Computed values

- Rb2YBiSe4 [P2/m]: r2SCAN+rVV10 electrons per atom (filled shells, Rb 4p) 6.0, band centre from the valence band top (filled shells, Rb 4p) -10.59 eV, electrons per atom (filled shells, Y 4d) 1.7, electrons per atom (filled shells, Bi 6s) 2.0, band centre from the valence band top (filled shells, Bi 6s) -9.74 eV, electrons per atom (filled shells, Bi 6p) 2.2
- CuAl5Se8 [C2]: r2SCAN electrons per atom (filled shells, Cu 3d) 9.8, band centre from the valence band top (filled shells, Cu 3d) -1.09 eV, electrons per atom (filled shells, Al 3p) 1.6, electrons per atom (filled shells, Se 4p) 4.6, band centre from the valence band top (filled shells, Se 4p) -3.31 eV
- La2MgIr3Al4 [P-4m2]: r2SCAN electrons per atom (filled shells, La 5d) 2.2, band centre from the Fermi level (filled shells, La 5d) -2.65 eV, electrons per atom (filled shells, La 4f) 0.2, band centre from the Fermi level (filled shells, La 4f) -1.92 eV, electrons per atom (filled shells, Ir 5d) 8.2, band centre from the Fermi level (filled shells, Ir 5d) -2.68 eV
- Fe5Co3 [P4/mmm]: r2SCAN electrons per atom (filled shells, Fe 3d) 6.7, band centre from the Fermi level (filled shells, Fe 3d) -2.91 eV, electrons per atom (filled shells, Co 3d) 7.8, band centre from the Fermi level (filled shells, Co 3d) -2.71 eV
- SrZn2 [Imma]: r2SCAN electrons per atom (filled shells, Zn 3d) 10, band centre from the Fermi level (filled shells, Zn 3d) -7.28 eV
- Au2AgGa [P21/c]: r2SCAN electrons per atom (filled shells, Ga 4p) 2.3, band centre from the Fermi level (filled shells, Ga 4p) -4.30 eV
- KNaY2F8 [Pmmm]: r2SCAN electrons per atom (filled shells, K 3p) 6.0, band centre from the valence band top (filled shells, K 3p) -8.84 eV, electrons per atom (filled shells, Y 4d) 0.9, band centre from the valence band top (filled shells, Y 4d) -2.34 eV, electrons per atom (filled shells, F 2p) 5.6, band centre from the valence band top (filled shells, F 2p) -1.49 eV
- YbCd4O(BO3)3 [Cm]: r2SCAN electrons per atom (filled shells, B 2p) 1.1, band centre from the valence band top (filled shells, B 2p) -4.61 eV, electrons per atom (filled shells, O 2p) 5.1, band centre from the valence band top (filled shells, O 2p) -2.83 eV
- Na3Pu2SbTe6 [C2/m]: r2SCAN+rVV10 electrons per atom (filled shells, Pu 6d) 2.1, electrons per atom (filled shells, Pu 5f) 5.4, band centre from the valence band top (filled shells, Pu 5f) -0.57 eV, electrons per atom (filled shells, Sb 5s) 2.0, band centre from the valence band top (filled shells, Sb 5s) -8.33 eV, electrons per atom (filled shells, Sb 5p) 2.5
- Al(SO4)F [C2/c]: r2SCAN electrons per atom (filled shells, Al 3p) 0.7, band centre from the valence band top (filled shells, Al 3p) -6.46 eV, electrons per atom (filled shells, S 3p) 1.2, band centre from the valence band top (filled shells, S 3p) -6.64 eV, electrons per atom (filled shells, O 2p) 4.9, band centre from the valence band top (filled shells, O 2p) -3.16 eV
- YGeS [I4/mmm]: r2SCAN electrons per atom (filled shells, Y 4d) 1.9, electrons per atom (filled shells, Ge 4s) 1.4, band centre from the Fermi level (filled shells, Ge 4s) -8.03 eV, electrons per atom (filled shells, Ge 4p) 2.7, electrons per atom (filled shells, S 3p) 4.7, band centre from the Fermi level (filled shells, S 3p) -3.47 eV
- MgNiRhGa [F-43m]: r2SCAN electrons per atom (filled shells, Ga 4p) 2.7, band centre from the Fermi level (filled shells, Ga 4p) -3.97 eV